First-principles data

Crystal	Space group	Method	Relative coherence contribution to the lattice thermal conductivity at room temperature (BTE, HSE06) [%]	Mean relative phonon linewidth at room temperature (HSE06) [%]
SrCrF4	I4/mcm	Boltzmann equation in the hybrid HSE06	9.03	3.4